{"compound": "Mg-Pd-Pt compound Mg8Pd2Pt", "space_group": "C2/m", "method": "DFT-r2SCAN", "worst-axis ρ_0λ [×10⁻¹⁶ Ω m²]": 16.7}
{"compound": "NiRu3Sb8 (nickel ruthenium antimonide)", "space_group": "P2/m", "method": "DFT-r2SCAN", "worst-axis ρ_0λ [×10⁻¹⁶ Ω m²]": 90.6, "charge-current spin polarization P_j [%]": 38}
{"compound": "La3AuSi3 (lanthanum gold silicide)", "space_group": "Imm2", "method": "DFT-r2SCAN", "worst-axis ρ_0λ [×10⁻¹⁶ Ω m²]": 345}
{"compound": "Y2Ti4Ga3C3 (yttrium titanium gallium carbide)", "space_group": "C2/c", "method": "DFT-r2SCAN", "worst-axis ρ_0λ [×10⁻¹⁶ Ω m²]": 74.3}